{"compound": "HfZrMoN3", "space_group": "No. 186", "method": "PET-OMat-S (machine-learned potential)", "cell volume per atom [Å³ per atom]": 11.2}
{"compound": "PdAuSn4", "space_group": "P4/mmm", "method": "WC", "cell volume per atom [Å³ per atom]": 23.6}
{"compound": "Hf2ZrN2", "space_group": "C2/m", "method": "HSE12+SOC", "cell volume per atom [Å³ per atom]": 14.0}
{"compound": "Cs2Al2N2S", "space_group": "No. 12", "method": "PBEsol+D3(BJ)", "cell volume per atom [Å³ per atom]": 19.4}